Calculated properties

crystal, system, method, remark, net number of Mo atoms deposited per unit area per cycle at 100 °C [atoms/nm²], net number of Si atoms deposited per unit area per cycle at 100 °C [atoms/nm²], net number of Mo atoms deposited per unit area per cycle at 200 °C [atoms/nm²], net number of Si atoms deposited per unit area per cycle at 200 °C [atoms/nm²], net number of Mo atoms deposited per unit area per cycle at 300 °C [atoms/nm²], net number of Si atoms deposited per unit area per cycle at 300 °C [atoms/nm²]
"thermal ALD of MoSi2 on Mo/Si-terminated tetragonal MoSi2(110) from Mo(N(CH3)2)4, then SiH3CH3", "doses: 10 Pa for 2 s then 100 Pa for 10 s, with 5 s purges", a mean-field microkinetic model on RPBE//rev-vdW-DF2 (worse than guessing on published processes), "this model missed its lab check; growth from the precursor alone may be false; the model has no sink for the precursor's carbon, so any that stays limits growth; saturation is unsure, as dense layers rebuild the surface; no growth of MoSi2, with solid C favoured; that may be false, as this functional puts deposition too far uphill", 0.00, 0.00, 0.00, 0.00, 0.00, 0.00